Within transition-state theory on r2SCAN+rVV10, the reaction Al-O + NH3 → Al-NH2 + H-O of one molecule with one Al-O bond in amorphous Al2O3 (at one 1.91 Å bond picked as typical, with the attacked Al bonded to 5 O, and the leaving O to 4 Al at angles of 91°, 92° and 156° to the bond) (remark: not checked against measurements; a learned potential made the glass; other bonds change too; the search is unsure in glasses with a metal; includes the molecule's move from another atom, where it may react more easily; rough, as the saddle's unstable mode wasn't resolved; the attacked bond doesn't fully break; the starting state may be no true minimum; no tunnelling or back reaction) is found to have a log10 of the rate constant in s⁻¹ (once the molecule is beside the bond, 400 °C) of 0.4 and a log10 of the rate constant in s⁻¹ (once the molecule is beside the bond, 900 °C) of 5.4.